Simulation summary

[DFT (r2SCAN)] SnSi2Ge3 (P3m1): lattice constant a = 4.044 Å, lattice constant c = 20.09 Å
[hybrid DFT (HSE06)] InAl2PAs2 (Imm2), (100) facet, thickness t = 6.1 Å: ionization potential = 5.73 eV
[PBE+U] cuprite red copper oxide, Hg-for-Cu substitution, substitution level 1/16 (remark: doubtful): net spin moment of the cell = 0.405 μB, largest spin moment on one atom = 0.060 μB
[DFT-PBEsol] Ni5Te8 (P-3m1) (remark: doubtful: it includes the strain energy of another functional's geometry): formation energy = -0.05 eV per atom
[DFT (r2SCAN)] TiTaAl6 (P4/mmm), Nb-for-Ta substitution, substitution level 1/4: lattice constant a = 3.823 Å, lattice constant c = 8.562 Å, mean distance from the doped site to its 12 nearest neighbours = 2.820 Å, change in volume per atom = 0.071 %
[rSCAN] SnGe2SeTe2 (P3m1) (remark: doubtful: it includes the strain energy of another functional's geometry): formation energy = -0.14 eV per atom
[DFT-PBE] tetragonal tin monophosphide, (100) facet, thickness t = 11.5 Å (remark: doubtful: it includes the strain energy of another functional's geometry): surface energy = 0.51 J/m²
[Tersoff (force field)] germanium (Ge) (Ia-3), neutral Ge vacancy, 32-atom supercell, referenced to the pure elements: formation energy = 1.89 eV [expt.: Ge (Fd-3m): vacancy formation energy = 192.9 kJ/mol]
[HSE06@PBE] ordered In0.5Ga0.5Se (P63mc), ultrathin sheet, 3 layers thick (remark: doubtful): ionization potential = 5.98 eV
[DFT (r2SCAN)] Nb6BiSb (Pm-3), Sn-for-Sb substitution, substitution level 1/4: density of states within about 0.4 eV of the Fermi level = 0.725 states/eV per atom
[mBJ] LiBiSn2O6 (R3), Zn substituting for Bi, 1 in 4: net spin moment of the cell = 1 μB, largest spin moment on one atom = 0.070 μB
[r2SCAN+SOC] ZrTiN (Cmmm), (100) facet, thickness t = 13.9 Å (remark: doubtful: it includes the strain energy of another functional's geometry): surface energy = 2.09 J/m²
[rSCAN] elpasolite Rb2NaCoF6, (110) facet, thickness t = 6.1 Å: net magnetic moment = 0.40 μB per atom
[rVV10] Ti2NbN3 (I4/mmm): density of states within about 0.2 eV of the Fermi level = 0.449 states/eV per atom
[DFT (r2SCAN)] Pt12Pd2Au (C2/m) (remark: doubtful): density of states within about 0.4 eV of the Fermi level = 1.402 states/eV per atom
[DFT-PBE] ordered AlP0.2As0.4Sb0.4 (Cm), Sn-for-Sb substitution (site 1 of 2), substitution level 1/6 (remark: doubtful): net spin moment of the cell = 0.332 μB, largest spin moment on one atom = 0.029 μB